formula & system & method & remark & log10 of the rate constant of the reaction from the adsorbed state in s⁻¹ (250 °C) \\
\hline
bare Cu(111) & reaction RuO4 → RuO3* + O* at a full inhibitor layer of HCOOH (bound by HCOOH → CHO2* + ½ H2; 6.7 per nm²), 1.48 nm² cell, gas at 10 Pa & transition-state theory on optB88-vdW//r²SCAN+rVV10 & not checked against measurements; a surface atom is drawn up, over an unknown barrier; an unconfirmed saddle; the inhibitors move aside, over an unknown barrier; with estimated vibrations & 2.9 \\
amorphous SiO₂ with 4.1 OH/nm² & reaction O-H* + Ru(tmm)(CO)3 → O-Ru(CO)3(tmm·H)* (Ru(tmm)(CO)3 = tricarbonyl(trimethylenemethane)ruthenium) at a full inhibitor layer of pivalic acid (bound by tBuCOOH + OH* → C5H9O2* + H2O; 2.8 per nm²), at a gas pressure of 10 Pa, in a 1.45 nm² simulation cell & transition-state theory on HSE06-D3(BJ)//r²SCAN+rVV10 & not checked against measurements; one patch of a glass that a learned potential made; the slab has a lower form; with estimated vibrations & -11.1 \\
bare TiN(100) & reaction Mo(PhEt)2 → Mo(PhEt)* + PhEt* (Mo(PhEt)2 = bis(ethylbenzene)molybdenum) at a full inhibitor layer of butanal (bound by butanal → C4H7O* + ½ H2; 5.6 per nm²), less one molecule per cell,, 1.78 nm² cell, gas at 10 Pa & transition-state theory on optB88-vdW//r²SCAN+rVV10 & not checked against measurements; from a constrained structure, not a true saddle; with estimated vibrations & -67.5 \\
amorphous HfO2 with 6.7 OH per nm² & reaction PhSH → SPh* + H* (by S-H scission; PhSH = benzenethiol), 1.19 nm² cell, gas at 10 Pa & transition-state theory on rev-vdW-DF2//r²SCAN+rVV10 & this method missed its lab check on sticking probabilities; one patch of a glass that a learned potential made; with estimated vibrations & 12.2 \\